1. Os3W (Pmmn): DFT (PBEsol) B0 401 GPa
2. Os3YB2 (P6/mmm): MACE-MPA-0 (machine-learned potential) B0 228 GPa
3. Co2MoCrTi4 (P4/mmm): PET-OMat-S (machine-learned potential) B0 155 GPa
4. TaTi3Li2O8 (P4_332): PET-OMat-S (machine-learned potential) B0 111 GPa
5. CoReTi4 (Cmmm): HSE06 hybrid DFT B0 175 GPa
6. AlCs2F6 (P-3m1), at 15 GPa: r2SCAN meta-GGA B0 101 GPa
7. K4Mg2SnSi (Amm2): r2SCAN meta-GGA B0 15 GPa
8. Al4GaBP6 (P3m1): r2SCAN meta-GGA B0 95 GPa